{"formula": "monoclinic KMo2O2Cl7", "sg": "C2/c, monoclinic", "xc": "r²SCAN+U+rVV10 and HSE06", "static εr": 4.5}